First-principles data

When MgCd3Po4 in P-43m is calculated with PBEsol, the Voigt–Reuss–Hill shear modulus is 10.15 GPa, the Young's modulus (Voigt–Reuss–Hill average) is 27.73 GPa, the elastic stiffness coefficient c<sub>11</sub> is 42.71 GPa, the elastic stiffness coefficient c<sub>12</sub> is 30.27 GPa, the elastic stiffness coefficient c<sub>44</sub> is 14.10 GPa and the Hill-averaged Poisson ratio is 0.366. When Bi<sub>7</sub>O<sub>5</sub>F<sub>11</sub> in C2, No. 5 is calculated with PBEsol (remark: doubtful), the harmonic mean of the directional hole effective masses is 5.057 m_e. When Zn2Ge3 in C2/m is calculated with TM, the density of electronic states g(E) within roughly 0.2 eV on either side of the Fermi level is 0.366 states/eV per atom. When defect chalcopyrite MnGa<sub>2</sub>Se<sub>4</sub> (uudd state) is calculated with HSE06, the net spin moment is 0.0 μB per atom.